Simulation summary

Si(001)-2×1 surface without adsorbates, band of the Ge-Si stretch of SiH bonded to two Cl and Ge (mixed with the skeletal bend at SiH bonded to two Cl and Ge; one mode per cell) at the reacting site after the step SiH2Cl2(g) → SiHCl2* + H* (at neighbouring atoms of two dimers in one row (bare Ge and bare Ge)), 2.4 nm² surface cell by r2SCAN+rVV10 (remark: the product may have lower forms) → harmonic vibrational frequency 354 cm-1, harmonic band position after H → D exchange 342 cm-1
gaseous LaF3, name: lanthanum trifluoride by binary-encounter-Bethe (BEB) theory on Hartree-Fock orbitals with an ωB97M-V threshold (remark: not checked against measurements; Hartree-Fock's electronic state may differ from DFT's) → Maxwell-averaged electron ionisation rate coefficient ⟨σv⟩ at T$_e$ = 2 eV 3.4e-17 m³/s, Maxwell-averaged electron ionisation rate coefficient ⟨σv⟩ at T$_e$ = 3 eV 4.7e-16 m³/s, Maxwell-averaged electron ionisation rate coefficient ⟨σv⟩ at T$_e$ = 5 eV 4.6e-15 m³/s, Maxwell-averaged electron ionisation rate coefficient ⟨σv⟩ at T$_e$ = 10 eV 3.3e-14 m³/s
amorphous In-Ga-Zn oxide (In:Ga:Zn = 2:1:2), In atom (bonded to 5 O; 3.59 Å from the defect) at an O vacancy holding one H (charge +1; as H on metal; the missing O was bonded to 1 In, 1 Ga and 1 Zn; nearest metals Ga at 1.8 Å, Zn at 1.9 Å, In at 2.2 Å, In at 3.5 Å and Ga at 3.5 Å) by r²SCAN (remark: such values missed their lab check, which had only other elements; a learned potential made the glass) → ¹¹⁵In nuclear quadrupole coupling constant (C_Q) -161 MHz, quadrupolar asymmetry parameter η$_Q$ 0.88
B-site N substitutional in a freestanding hexagonal BN sheet by r2SCAN+rVV10 (remark: the conduction band edge is a weakly bound state; such values missed their lab check) → (+1/0) CTL below the CBM 4.43 eV, (0/−1) CTL below the CBM 0.20 eV
Ti(NMe2)4 adsorbed on θ-TaN(0001), with a full layer of NH in the places of the next N, adsorbed without dissociation, 1.12/nm² by r2SCAN+rVV10 (remark: an idealized termination) → min. nonbonded d(H···H), adsorbate-surface 1.94 angstrom, largest Ti-N bond length change, adsorbed minus free molecule 0.019 angstrom, largest C-H bond length change, adsorbed minus free molecule 0.013 angstrom
low-density a-InGaZnO$_4$ model with ρ = 4.75 g·cm⁻³, O atom (bonded to 2 Ga and 1 Zn; 3.83 Å from the defect) at interstitial H (charge -1; as a hydroxyl; nearest metals Ga at 2.3 Å, Zn at 2.5 Å, Ga at 2.7 Å, Ga at 2.8 Å and Zn at 3.0 Å) by r²SCAN (remark: not checked against measurements; a learned potential made the glass; it may ionize in a larger cell; metals trap two of the electrons, and in HSE06 such forms are almost never as stable as charge +1; includes a lasting rearrangement of the glass; without the cell's charged background, about 0.2 eV higher per unit of positive charge; with the core hole its sign may differ) → initial-state O 1s core-level shift (CLS) from the mean O binding energy in the defect-free film 0.27 eV, ΔE$_B$(O 1s, initial state) with respect to the same site in the defect-free cell 0.13 eV
Al_6 on TiN(111) with the next N plane completely substituted by NH groups, putative global minimum, unreacted with the surface by GGA-PBEsol (remark: the same calculation in r2SCAN+rVV10 missed its lab check; an idealized termination) → cluster binding energy per atom vs. separated adatoms on the surface (positive = bound) -0.43 eV, ΔE for detaching one adatom to infinite separation on the surface -0.96 eV, energy per atom above the bulk-metal reference 0.47 eV, E$_{bind}$ per atom, free-atom reference (positive = stable) 3.33 eV, splitting energy into 4-atom + 2-atom adsorbed clusters -1.33 eV, splitting energy into 3-atom + 3-atom adsorbed clusters -1.22 eV
H/AlN(0001), with the reaction site excluded from the H coverage, reaction Mg(C5H5)2(g) + NH2* → NH(MgC5H5)* + C5H6(g) (exchange with a surface group; the two bonds swap partners) at a surface Al atom, 0.75 ML H coverage, H on an adjacent Al, 1.00 nm² surface cell by ωB97M-V//r2SCAN+rVV10 (remark: not checked against measurements; the surface rearranged as it relaxed) → adsorption energy prior to reaction, negative for binding -1.31 eV, E(separated products) − E(separated reactants) -0.08 eV, reaction energy ΔE, separated reactants → adsorbed products (before desorption) -0.76 eV, energy of desorption of the gaseous product 0.68 eV
the aqueous cleavage of the Mo-O bond of MoO2(OH)-OMoO2OH (a cluster model of MoO3) by H2O2 (keeping its O-O bond), 3 further explicit waters, etchant at 1 mol/L, a path on which the metal first binds the new group by r2SCAN-D4/SMD//B3LYP-D4 (remark: this method missed its lab check; includes the metal's uptake of water; the metal may hold too few waters; forms with a further bridge, which can be much lower, were left out) → Gibbs free energy of association of the separated reactants into the reactant complex at 25 °C -11.0 kJ/mol, relative free energy ΔG of IM1 at 25 °C (bond still intact, new ligand other than water at the metal centre, separated reactants taken as zero) 8.8 kJ/mol, Gibbs energy of the 2nd intermediate with respect to the infinitely separated reactants at 25 °C (bond retained, new group other than water coordinated to the metal) 4.3 kJ/mol, ΔG(separated reactants → Mo-O cleavage TS3) at 25 °C 23.9 kJ/mol, ΔG of the product complex vs. separated reactants (25 °C) -3.8 kJ/mol
gas-phase ion-pair formation e⁻ + HfEt(NMe2) → Hf(NMe2)⁺ + C2H5⁻ + e⁻ by B2GP-PLYP-D3(BJ)//ωB97X-D3(BJ) (remark: not checked against measurements; the spin-orbit correction may lower a closed shell slightly too much) → minimum energy thermochemically required for the reaction at 0 K 8.96 eV
freestanding (001)-oriented brookite (Pbca) TiO$_2$ film 6 cation layers thick, top and bottom surfaces each with 3 H$_2$O added per 50 Å², Miller indices of the 9.2 × 5.4 × 5.1 Å cell by r2SCAN+rVV10 (remark: not checked against measurements) → avg. bond length of surface O (CN = 2) 1.83 angstrom, mean net Bader charge of surface O coordinated to 2 metal atoms -1.09 e, avg. bond length of surface O (CN = 3) 1.96 angstrom, mean net Bader charge of surface O coordinated to 3 metal atoms -1.18 e, average metal–OH bond length of surface μ_1-OH 1.88 angstrom, mean Bader charge q$_B$ of surface OH ligands bound to 1 metal centre -0.59 e
a 5-layer stack of MoS2 in AbA BcB CbC BaB AbA stacking, sites lettered from the bottom, anions in capitals by DFT-LDA (remark: not checked against measurements) → site-averaged electrostatic potential difference φ_2 − φ_1 (layers indexed bottom to top) -68.6 mV, site-averaged electrostatic potential difference φ_3 − φ_2 (layers indexed bottom to top) -1.9 mV, site-averaged electrostatic potential difference φ_4 − φ_3 (layers indexed bottom to top) -80.9 mV, site-averaged electrostatic potential difference φ_5 − φ_4 (layers indexed bottom to top) -15.4 mV
O$_2$/C54-TiSi$_2$(111) (Si-terminated) by rev-vdW-DF2 (remark: this method missed its lab check; some starts fell apart, so it may be short-lived) → chemisorption or physisorption energy (negative if bound) -2.47 eV, formation energy referenced to gas-phase H$_2$O and H$_2$ 2.38 eV
Sn_O defect in a free-standing SnO monolayer by r2SCAN+rVV10 + spin-orbit coupling (remark: the same atoms are lower as another defect; such values missed their lab check) → (+1/0) CTL above the VBM 1.00 eV, (+1/0) CTL below the CBM 2.40 eV, ε(+1/0) − E$_{vac}$ -4.86 eV, (0/−1) CTL above the VBM 2.11 eV, (0/−1) CTL below the CBM 1.30 eV, ε(0/-1) − E$_{vac}$ -3.75 eV
gaseous V(SH)2⁻, quintet, anion of: bis(sulfanyl)vanadium by r2SCAN-D4//ωB97X-D3(BJ) (remark: the triplet is spin-contaminated, so the true gap may differ much) → electronic energy of the triplet state with respect to the quintet state 0.50 eV
a regular O atom near the interface of amorphous HfO2 on amorphous InGaZn4O7, 6.7 Å into the amorphous InGaZn4O7 from interface 1, total charge +1, reaction: O-H → H on another O, sought towards the channel's middle by r²SCAN (remark: one path at one site in one model; the start is hardly a minimum; not checked against measurements) → E$_a$ (forward) 0.01 eV, energy of reaction (final minus initial state) -0.21 eV